DFT results

Crystal & Symmetry & System & Functional & Remark & Result \\
\hline
BaRuO$_3$ & P6$_3$mc & - & PBEsol+SOC & doubtful: the cells may be in different spin or electronic states, so their differences needn't come from the stated change & electronic DOS in a window of about ±0.4 eV centered on the Fermi energy 0.586 states/eV per atom \\
TiW$_2$Al$_5$ & P4/mmm & neutral v$_{\mathrm{Ti}}$, 32-atom cell & r2SCAN meta-GGA & - & electronic DOS in a window of about ±0.4 eV centered on the Fermi energy 0.480 states/eV per atom \\
SrCa5O6 & C2/m & (010) surface, 5.1 Å film & HSE06 hybrid DFT & - & electron affinity 1.6 eV \\
Pt$_2$NiAg & P4/mmm & (1 1 0) face, 3.9 Å film & DFT (PBEsol) & - & specific surface energy 2.1 J/m² \\
MgSc2B6 & P6/mmm & (10-10) surface, 14.0 Å film & HSEsol & - & calculated band gap 0.0 eV \\
Sr$_3$NiAl$_3$Ge$_2$ & P31m & neutral v$_{\mathrm{Al}}$, 27-atom cell, from the pure elements & MACE-MPA-0 (machine-learned potential) & - & formation energy E$_f$ 0.9 eV \\
fluorite CaF$_2$ & - & (3 1 1) face, 6.5 Å film & HSE06 hybrid DFT & - & average nearest-neighbor distance ⟨d$_{NN}$⟩ 2.168 Å; film thickness t from the outermost nuclear positions 5.733 Å; shortest nearest-neighbor distance 2.098 Å \\
Mg$_2$CdZnS$_4$ & I$\bar{4}$2m & Cu$_{\mathrm{Cd}}$, 1 in 4 & r2SCANh & - & calculated largest gap near E$_F$ 2.278 eV; calculated electronic gap between occupied and empty levels 1.083 eV; net spin magnetisation per cell 1 μ_B; max. atomic spin moment m$_s$ 0.529 μ_B \\
Sc4N2Se3 & C2/m & (010) surface, 5.5 Å film & DFT (PBEsol) & - & specific surface energy 1.2 J/m² \\
Zr$_5$C$_4$N & Immm & - & SCAN+rVV10 & - & electronic DOS in a window of about ±0.4 eV centered on the Fermi energy 0.157 states/eV per atom \\
Na$_2$Li$_3$SbO$_5$ & Cm & - & r2SCAN meta-GGA & doubtful & hole eff. mass (directional harmonic avg.) 3.399 m_0 \\
MgFe$_2$ & P6$_3$/mmc & (10$\bar{1}$0) face, 8.3 Å film & r2SCAN+rVV10 & - & specific surface energy 1.6 J/m² \\
Ti$_2$NiAs & P2$_1$/m & (1 0 0) face, 9.3 Å film & r2SCAN+rVV10 & - & vacuum work function 4.2 eV \\
NbTi3O8 & Cm & - & OFR2 & - & electronic DOS in a window of about ±0.4 eV centered on the Fermi energy 0.532 states/eV per atom \\
Zr$_5$Ir$_3$ & P6$_3$/mcm & Ni$_{\mathrm{Ir}}$, 1 in 12 & HSE06 hybrid DFT & doubtful: it includes the strain energy of another functional's geometry & substitution energy 1.7 eV \\
Sr$_2$AgO$_2$Br & R$\bar{3}$m & Cd$_{\mathrm{Ag}}$, 1 in 4 & r2SCAN meta-GGA & - & calculated largest gap near E$_F$ 2.292 eV; calculated electronic gap between occupied and empty levels 0.063 eV \\